Simulation summary

r2SCAN run on Al3Hf3NiSi2 in P-62m, No. 189 finished: imaginary part of the interband dielectric function at 3 eV = 17, imaginary part of the interband dielectric function at 5 eV = 12
r2SCAN run on AuInPt4 in P21/m, No. 11 finished: imaginary part of the interband dielectric function at 3 eV = 11, imaginary part of the interband dielectric function at 5 eV = 6.2
r2SCAN run on HfFe4Au in F-43m finished: imaginary part of the interband dielectric function at 0.5 eV = 51, imaginary part of the interband dielectric function at 0.75 eV = 79, imaginary part of the interband dielectric function at 1 eV = 54, imaginary part of the interband dielectric function at 1.25 eV = 33, imaginary part of the interband dielectric function at 1.5 eV = 36, imaginary part of the interband dielectric function at 2 eV = 25
r2SCAN run on Pd7GaAs2 in I4/mmm finished: imaginary part of the interband dielectric function at 0.5 eV = 47, imaginary part of the interband dielectric function at 0.75 eV = 34, imaginary part of the interband dielectric function at 1 eV = 33, imaginary part of the interband dielectric function at 1.25 eV = 46, imaginary part of the interband dielectric function at 1.5 eV = 31, imaginary part of the interband dielectric function at 2 eV = 21
r2SCAN+rVV10 run on BiP in C2/m, No. 12 finished: imaginary part of the interband dielectric function at 3 eV = 15, imaginary part of the interband dielectric function at 5 eV = 8.1
r2SCAN run on AsInNi3 in Pmmn, No. 59 finished: imaginary part of the interband dielectric function at 0.5 eV = 88, imaginary part of the interband dielectric function at 0.75 eV = 39, imaginary part of the interband dielectric function at 1 eV = 25, imaginary part of the interband dielectric function at 1.25 eV = 22, imaginary part of the interband dielectric function at 1.5 eV = 20, imaginary part of the interband dielectric function at 2 eV = 14
r2SCAN run on Al5Mg2Y in I4/mmm, No. 139 finished: imaginary part of the interband dielectric function at 0.5 eV = 95, imaginary part of the interband dielectric function at 0.75 eV = 72, imaginary part of the interband dielectric function at 1 eV = 54, imaginary part of the interband dielectric function at 1.25 eV = 44, imaginary part of the interband dielectric function at 1.5 eV = 34, imaginary part of the interband dielectric function at 2 eV = 32
r2SCAN run on Mn4NiZr5 in P4/mmm, No. 123 finished: imaginary part of the interband dielectric function at 0.5 eV = 69, imaginary part of the interband dielectric function at 0.75 eV = 47, imaginary part of the interband dielectric function at 1 eV = 41, imaginary part of the interband dielectric function at 1.25 eV = 36, imaginary part of the interband dielectric function at 1.5 eV = 33, imaginary part of the interband dielectric function at 2 eV = 24